First-principles data

[LAK on r²SCAN geometries] amorphous InGaZnO4 (cooled at 270 K/ps), O atom (bonded to 1 In, 1 Ga and 2 Zn at 1.83 to 2.50 Å), defect-free, quenched sample 7 (remark: such values missed their lab check; a learned potential made the glass): ¹⁷O QCC (C_Q) = -3.36 MHz